First-principles data

r²SCAN run on amorphous InGaZnO4 of low density (5.53 g/cm³), In atom (neighbours O at 2.05, 2.09, 2.15 and 2.40 Å; nearest metal Ga at 2.89 Å; 1.83 Å from the defect) at an O vacancy (charge +1; the missing O was bonded to 1 In and 2 Ga; nearest metals Ga at 1.7 Å, In at 1.8 Å, Ga at 2.5 Å, Zn at 3.4 Å and In at 3.4 Å) (remark: not checked against measurements; a learned potential made the glass; this method's Ga and In couplings were 30 to 70% too small in two measured radicals; the isotropic part lacks core polarization; this form is never the stable one in HSE06) finished: ¹¹⁵In hyperfine tensor average (A_xx + A_yy + A_zz)/3 = 1176 MHz, ¹¹⁵In hyperfine coupling tensor principal component (smallest in magnitude) = 1113 MHz, second-strongest principal hyperfine coupling to the indium-115 nucleus = 1124 MHz, ¹¹⁵In hyperfine interaction along the principal axis of strongest coupling = 1292 MHz